DFT results

| Compound | Space group | System | Theory | Remark | Result |
|---|---|---|---|---|---|
| Ti10O19 | C2/m, no. 12 | - | r2SCAN | the magnetic order is undecided | net magnetic moment μ 0.0 Bohr magnetons per atom |
| PbBi8Sc7Te24 | R3m, no. 160 | - | r2SCAN+rVV10 | - | heat of formation -0.8 eV atom⁻¹ |
| K2Ba(O2)2 | C2/m | - | HSE06 | - | net magnetic moment μ 0.0 Bohr magnetons per atom |
| Sr3SnO4(O2) | P21/c, no. 14 | - | HSE06 | - | calculated smallest valence-to-conduction band separation at the same k-point 4.61 eV; calculated energy gap including spin-orbit interaction 4.39 eV |
| Ta4ReC4 | I4/m, no. 87 | - | r2SCAN | - | ρ 15.03 g cm⁻³; ΔE vs. competing phases 92 meV per atom; E_coh 8.30 eV atom⁻¹; DOS at the Fermi level 0.30 per eV per atom |
| TlNb8P4Se8 | P-6m2, no. 187 | - | r2SCAN+rVV10 | - | net magnetic moment μ 0.0 Bohr magnetons per atom |
| K16Hg5Te8 | P4/mmm | - | r2SCAN | - | ρ 3.90 g cm⁻³; ΔE vs. competing phases 30 meV per atom; E_coh 2.16 eV atom⁻¹ |
| Y4MgS7 | C2/m, no. 12 | - | r2SCAN | - | net magnetic moment μ 0.0 Bohr magnetons per atom |
| La3Th2N4H | Immm | - | r2SCAN | - | heat of formation -1.4 eV atom⁻¹ |
| ThCN | C2/m, no. 12 | - | r2SCAN | - | V/N 17 Å³ per atom |
| ZnSbSe2S | P-3m1, no. 164 | (0001) surface plane | r2SCAN+rVV10 | - | γ_surf 0.1 J/m^2 |
| AgScSnSe4 | Imma, no. 74 | - | r2SCAN | - | ρ 5.43 g cm⁻³; ΔE vs. competing phases 11 meV per atom; E_coh 3.80 eV atom⁻¹; DOS at the Fermi level 0.02 per eV per atom |